Crystal; Space group; Theory; Remark; Formation energy [eV per atom]
OsS2Br12; No. 12; r²SCAN; doubtful: it includes the strain energy of another functional's geometry; -0.26